Computed values

Crystal & Case & Functional & Remark & Shortest distance from the molecule's H to the surface's Si [Å] & Net Bader charge of the adsorbed molecule [e] \\
\hline
SiO$_2$ (amorphous, Si-CH$_3$ surface density 4.1/nm²) & methoxo(methyl)bis(methylcyclopentadienyl)hafnium adsorbed, supercell area of 1.45 nm² & r²SCAN+rVV10 & one patch of a glass that a learned potential made; the slab may have a lower form & 2.88 & 0.01 \\